W in place of Ga with additional F near the interface of amorphous SiO<sub>2</sub> atop amorphous InGaZnO<sub>4</sub> in model 2, 2.5 Å into the a-InGaZnO<sub>4</sub> from interface 1 by HISS (remark: one site in one model; shallow levels aren't counted; includes a wider rearrangement of the stack) => stable charge state at the VBM of amorphous InGaZnO<sub>4</sub> 2 e, defect charge state with the Fermi level at the conduction band edge of amorphous InGaZnO<sub>4</sub> 1 e
interstitial O near the interface of amorphous Al2O3 on amorphous InGaZnO4, 5.0 Å into the amorphous Al2O3 from interface 2, bonded to 2 Al + 1 O at charge 0, bonded to 3 Al at charge -2 by TASK (remark: one site in one model; shallow levels aren't counted) => stable charge state at the VBM of amorphous InGaZnO<sub>4</sub> 0.00 e, defect charge state with the Fermi level at the conduction band edge of amorphous InGaZnO<sub>4</sub> -2 e